{"formula": "Bi1 Na2 Se2 Te2 Y1", "sg": "No. 10", "xc": "PBEsol", "E_f [eV/atom]": -1.05}
{"formula": "Ba1 Ca1 O8 Sn3", "sg": "No. 8", "xc": "MACE-MPA-0+D3(BJ) (machine-learned potential)", "E_f [eV/atom]": -2.33}
{"formula": "Al3 Ba1 Cu6 Sr2", "sg": "No. 12", "xc": "MACE-MPA-0 (machine-learned potential)", "E_f [eV/atom]": -0.23}
{"formula": "Ta2VN3", "sg": "Amm2", "xc": "OFR2", "remark": "doubtful: it includes the strain energy of another functional's geometry", "E_f [eV/atom]": -1.36}
{"formula": "Cu1 Mo1 Ni2", "sg": "No. 119", "xc": "PBEsol", "E_f [eV/atom]": 0.10}
{"formula": "Cl4 Rb2 Yb1", "sg": "No. 139", "xc": "HSE06", "E_f [eV/atom]": -2.27}
{"formula": "mercuric oxide", "sg": "No. 160", "xc": "r2SCAN", "E_f [eV/atom]": -0.24, "measured": "HgO (yellow, orthorhombic, Pnma): formation enthalpy = -90.83 kJ/mol (298 K)"}
{"formula": "As5 In6 Sb1", "sg": "No. 8", "xc": "r2SCAN", "E_f [eV/atom]": -0.22}